Calculated properties

- Li$_3$As (trilithium arsenide) (#191), (11$\bar{2}$0) facet, t$_{film}$ = 4.5 Å: DFT-PBEsol electron affinity (EA) 2.3 eV
- ordered Hf$_{0.8}$Zr$_{0.2}$Se$_2$ (#12), free-standing 2D crystal, 2-layer slab: DFT (LDA) electron affinity (EA) 5.4 eV
- ScInN2 (P4/mmm), (110) surface, 11.5 Å film: r²SCAN+D3(BJ)-ATM electron affinity (EA) 3.4 eV
- SiO2, (001) film, about 9 Å thick, with S for the outermost O: PBE+D3 electron affinity (EA) 4.2 eV